compound, symmetry, theory, result
barium zirconium sulfide (BaZrS3), C2/m, r²SCAN+rVV10, elastic constant (C44) 3.5 GPa; elastic constant (C55) 19.0 GPa; elastic constant (C66) 22.3 GPa; elastic constant (C15) 4.8 GPa; elastic constant (C25) 5.0 GPa; elastic constant (C35) 8.1 GPa
C4H12O3P2, C2/c, r²SCAN+rVV10, elastic constant (C44) 8.5 GPa; elastic constant (C55) 10.3 GPa; elastic constant (C66) 6.5 GPa; elastic constant (C15) 0.1 GPa; elastic constant (C25) -2.6 GPa; elastic constant (C35) -5.4 GPa
Rb2PrCl5, Pnma, r²SCAN+rVV10, elastic constant (C11) 29.3 GPa; elastic constant (C12) 16.8 GPa; elastic constant (C13) 11.1 GPa; elastic constant (C22) 48.4 GPa; elastic constant (C23) 20.0 GPa; elastic constant (C33) 33.4 GPa
ThSe2I2, C2/m, r²SCAN+rVV10, elastic constant (C46) -0.7 GPa
SrLaB12, P4/mmm, r2SCAN meta-GGA, elastic constant (C11) 466 GPa; elastic constant (C12) 19.7 GPa; elastic constant (C13) 18.6 GPa; elastic constant (C33) 463 GPa; elastic constant (C44) 91.3 GPa; elastic constant (C66) 90.5 GPa
Y3IrAg2, P-3m1, r2SCAN meta-GGA, elastic constant (C11) 138 GPa; elastic constant (C12) 78.0 GPa; elastic constant (C13) 64.9 GPa; elastic constant (C33) 139 GPa; elastic constant (C44) 33.5 GPa; elastic constant (C14) 0.7 GPa
MnFe7(PO4)8, Pm, r²SCAN+U, elastic constant (C44) 55.0 GPa; elastic constant (C55) 48.7 GPa; elastic constant (C66) 36.1 GPa; elastic constant (C15) -0.4 GPa; elastic constant (C25) -1.4 GPa; elastic constant (C35) 0.1 GPa
SrMn3O6, Cc, r²SCAN+U, elastic constant (C44) 58.1 GPa; elastic constant (C55) 55.6 GPa; elastic constant (C66) 28.6 GPa; elastic constant (C15) 14.0 GPa; elastic constant (C25) -2.6 GPa; elastic constant (C35) -0.7 GPa
In3Te2Se2, C2/m, r²SCAN+rVV10, elastic constant (C11) 80.6 GPa; elastic constant (C12) 27.4 GPa; elastic constant (C13) 29.4 GPa; elastic constant (C22) 92.1 GPa; elastic constant (C23) 24.3 GPa; elastic constant (C33) 78.4 GPa
La2GaSn2, C2/m, r2SCAN meta-GGA, elastic constant (C11) 115 GPa; elastic constant (C12) 19.8 GPa; elastic constant (C13) 26.8 GPa; elastic constant (C22) 111 GPa; elastic constant (C23) 52.6 GPa; elastic constant (C33) 99.0 GPa
Mg3InN, Pm-3m, r2SCAN meta-GGA, elastic constant (C11) 121 GPa; elastic constant (C12) 54.5 GPa; elastic constant (C44) 67.3 GPa
Ba3Zn4Sn4, Immm, r2SCAN meta-GGA, elastic constant (C11) 96.0 GPa; elastic constant (C12) 20.3 GPa; elastic constant (C13) 28.1 GPa; elastic constant (C22) 63.0 GPa; elastic constant (C23) 26.2 GPa; elastic constant (C33) 87.2 GPa
CaSn3Se4, Pm, r²SCAN+rVV10, elastic constant (C46) 0.2 GPa
Na8TiAs4, Fd-3m, r2SCAN meta-GGA, elastic constant (C11) 42.9 GPa; elastic constant (C12) 19.7 GPa; elastic constant (C44) 18.8 GPa
Y2Ga2Si, C2/m, r2SCAN meta-GGA, elastic constant (C11) 156 GPa; elastic constant (C12) 56.3 GPa; elastic constant (C13) 29.9 GPa; elastic constant (C22) 135 GPa; elastic constant (C23) 71.7 GPa; elastic constant (C33) 141 GPa
Ti2Ta2Mo3, C2/m, r2SCAN meta-GGA, elastic constant (C11) 283 GPa; elastic constant (C12) 173 GPa; elastic constant (C13) 134 GPa; elastic constant (C22) 286 GPa; elastic constant (C23) 152 GPa; elastic constant (C33) 311 GPa